In0.5Al0.4375Ga0.0625As/InAs0.1875P0.8125 on InP(001) | HSE06+SOC | conduction band step from In0.5Al0.4375Ga0.0625As to InAs0.1875P0.8125 -0.220 eV | valence band step from InAs0.1875P0.8125 to In0.5Al0.4375Ga0.0625As 0.0835 eV | calculated energy gap of In0.5Al0.4375Ga0.0625As 1.30 eV | calculated energy gap of InAs0.1875P0.8125 1.17 eV
Cd0.9375Mg0.0625Te/InSb on In0.75Al0.25Sb(110) | HSE06+SOC (remark: this method failed a lab check: barrier for electrons) | conduction band step from Cd0.9375Mg0.0625Te to InSb -0.423 eV
GaAs/Ga0.9375Al0.0625As heterostructure, strained to In0.28125Ga0.71875As (001) | HSE06+SOC | conduction band step from GaAs to Ga0.9375Al0.0625As 0.0357 eV | valence band step from Ga0.9375Al0.0625As to GaAs 0.0384 eV | calculated energy gap of GaAs 0.992 eV | calculated energy gap of Ga0.9375Al0.0625As 1.07 eV
Ga0.6875Al0.3125Sb/Ga0.3125Al0.6875Sb heterostructure, strained to Ga0.3125Al0.6875Sb (001) | HSE06+SOC | conduction band step from Ga0.6875Al0.3125Sb to Ga0.3125Al0.6875Sb 0.258 eV | valence band step from Ga0.3125Al0.6875Sb to Ga0.6875Al0.3125Sb 0.190 eV | calculated energy gap of Ga0.6875Al0.3125Sb 0.920 eV | calculated energy gap of Ga0.3125Al0.6875Sb 1.37 eV
Al0.5625Ga0.4375As0.8125P0.1875/Ga0.8125Al0.1875As heterostructure, strained to GaAs (001) | HSE06+SOC | conduction band step from Al0.5625Ga0.4375As0.8125P0.1875 to Ga0.8125Al0.1875As -0.104 eV | valence band step from Ga0.8125Al0.1875As to Al0.5625Ga0.4375As0.8125P0.1875 -0.282 eV | calculated energy gap of Al0.5625Ga0.4375As0.8125P0.1875 1.92 eV | calculated energy gap of Ga0.8125Al0.1875As 1.53 eV
In0.8125Al0.125Ga0.0625As/Al0.3125In0.6875As heterostructure, strained to In0.625Al0.375As (001) | HSE06+SOC | conduction band step from In0.8125Al0.125Ga0.0625As to Al0.3125In0.6875As 0.250 eV | valence band step from Al0.3125In0.6875As to In0.8125Al0.125Ga0.0625As 0.116 eV | calculated energy gap of In0.8125Al0.125Ga0.0625As 0.624 eV | calculated energy gap of Al0.3125In0.6875As 0.990 eV
InAs/Ga0.25Al0.75Sb heterostructure, strained to GaSb (001) | HSE06+SOC | conduction band step from InAs to Ga0.25Al0.75Sb 1.39 eV | valence band step from Ga0.25Al0.75Sb to InAs -0.300 eV | calculated energy gap of InAs 0.263 eV | calculated energy gap of Ga0.25Al0.75Sb 1.35 eV
In0.8125Al0.1875As0.1875P0.8125/In0.875Ga0.125As0.9375P0.0625 heterostructure, strained to InP (001) | HSE06+SOC | conduction band step from In0.8125Al0.1875As0.1875P0.8125 to In0.875Ga0.125As0.9375P0.0625 -0.592 eV | valence band step from In0.875Ga0.125As0.9375P0.0625 to In0.8125Al0.1875As0.1875P0.8125 -0.502 eV | calculated energy gap of In0.8125Al0.1875As0.1875P0.8125 1.52 eV | calculated energy gap of In0.875Ga0.125As0.9375P0.0625 0.426 eV
Si0.25Ge0.75/Si0.5Ge0.5 on Ge(110) | HSE06+SOC | conduction band step from Si0.25Ge0.75 to Si0.5Ge0.5 -0.106 eV | valence band step from Si0.5Ge0.5 to Si0.25Ge0.75 0.148 eV | calculated energy gap of Si0.25Ge0.75 0.850 eV | calculated energy gap of Si0.5Ge0.5 0.893 eV
Pb0.5Ba0.5SnO3/BaSnO3 heterostructure, strained to Pb0.5Ba0.5SnO3 (001) | a dielectric-dependent hybrid+SOC (remark: this method failed a lab check: barrier for electrons) | conduction band step from Pb0.5Ba0.5SnO3 to BaSnO3 -0.267 eV
In0.5625Ga0.4375As0.25P0.75/In0.4375Al0.1875Ga0.375As heterostructure, strained to GaAs (001) | HSE06+SOC | conduction band step from In0.5625Ga0.4375As0.25P0.75 to In0.4375Al0.1875Ga0.375As -0.129 eV | valence band step from In0.4375Al0.1875Ga0.375As to In0.5625Ga0.4375As0.25P0.75 -0.322 eV | calculated energy gap of In0.5625Ga0.4375As0.25P0.75 1.52 eV | calculated energy gap of In0.4375Al0.1875Ga0.375As 1.07 eV
ZnSe/In0.125Al0.25Ga0.625As on Ge(110) | HSE06+SOC (remark: this method failed a lab check: barrier for electrons) | conduction band step from ZnSe to In0.125Al0.25Ga0.625As 0.0839 eV